When the band of the Si-H stretch of SiH bonded to four Mo (one mode per cell) at the reacting site after the step SiH3* → SiH2* + H* (earlier: SiH4 dissociates at its bond to H) on adsorbate-free Mo(110) (cell area 1.1 nm²) is calculated with DFT-PBEsol (remark: such values missed their lab check in r2SCAN+rVV10; the product may have lower forms), the harmonic normal-mode frequency is 2118 cm-1. When the aqueous cleavage of the Si-O bond of SiF-O at a corner of the cube Si8O12, whose other corners bear H (a cluster model of SiO2) by acid hydrolysis with H3O⁺ (extra explicit waters: 3, etchant: 1 M, mechanism: associative) is calculated with ωB97M-V/SMD//B3LYP-D4 (remark: this method missed its lab check; probably too high, as the hydronium must stay beside the bond), the contribution of the gas-phase electronic energy to Δ‡G at T = 25 °C is 24.1 kJ mol⁻¹, the continuum solvation contribution to the Gibbs energy of activation at 25 °C is 17.5 kJ mol⁻¹, the ZPE contribution to ΔG‡ at 25 °C is 3.3 kJ mol⁻¹, the thermal enthalpy correction to ΔG‡ (excluding ZPE) at 25 °C is -4.8 kJ mol⁻¹ and the activation entropy term −TΔS‡ at 25 °C is 66.9 kJ mol⁻¹.